[r2SCAN+rVV10] short-circuited TiN(111)/Hf₀.₅Zr₀.₅O₂(001)/TiN(111) capacitor with a polar Pca2_1 film and Ti-terminated electrodes, 8 cation planes thick, ordered alloy, rock-salt TiN strained to fit the film, single domain, polarization counted from cubic fluorite, with Al in place of all the outermost cations and 1/2 O removed for each outermost cation at its top interface, polarized away from the top interface, at the interface that the polarization points toward (remark: not checked against measurements; the film became distorted at an interface; the film reconstructed here): 2D density of O(film)···Ti(electrode) close contacts = 22.7 per nm², min. contact length (film O to electrode Ti) = 2.08 angstrom, average O(film)–Ti(electrode) contact distance = 2.18 angstrom, 2D density of Hf(film)···Ti(electrode) close contacts = 12.6 per nm², min. contact length (film Hf to electrode Ti) = 2.88 angstrom, average Hf(film)–Ti(electrode) contact distance = 3.28 angstrom
[r2SCAN+rVV10] short-circuited TiN(111)/HfO₂(001)/TiN(111) capacitor with a polar Pca2_1 film and Ti-terminated electrodes, 8 cation planes thick, rock-salt TiN strained to fit the film, abrupt single-domain model, polarization counted from cubic fluorite, with 1 O removed for each outermost cation at its top interface, polarized away from the top interface, at the interface that the polarization points toward (remark: not checked against measurements): 2D density of O(film)···Ti(electrode) close contacts = 12.7 per nm², min. contact length (film O to electrode Ti) = 1.97 angstrom, average O(film)–Ti(electrode) contact distance = 2.12 angstrom, 2D density of Hf(film)···Ti(electrode) close contacts = 28.0 per nm², min. contact length (film Hf to electrode Ti) = 2.84 angstrom, average Hf(film)–Ti(electrode) contact distance = 3.30 angstrom